1. a-SiO₂ terminated by OH at an areal density of 4.1 nm⁻², band of the skeletal bend at N bonded to two C and Hf (mixed with the torsion of CH3 bonded to N; torsion of CH3 bonded to C; one mode per cell) at the reacting site before the step O-H* + O-Hf(NEtMe)3* → (O)2Hf(NEtMe)2* + HNEtMe (earlier: Hf(NEtMe)4 binds at O-H and loses NEtMe as HNEtMe), lateral cell size 1.5 nm²: r2SCAN+rVV10 (remark: not checked against measurements; one small patch, and a learned potential made the glass; less sure, as it couples to atoms that were held) infrared intensity (per cell, field normal to the surface) 15 km/mol
2. bare Si(001) slab with the (2×1) reconstruction, band of the Ge-Si stretch of SiH2 bonded to C and Ge (mixed with the motion of the slab's own bonds; one mode per cell) at the reacting site after the step SiH3CH3(g) → SiH2CH3* + H* (at the two atoms of one dimer (bare Si and bare Ge)), lateral cell size 2.4 nm²: DFT-PBEsol (remark: not checked against measurements; the product may have lower forms) infrared intensity (per cell, field normal to the surface) 0.0 km/mol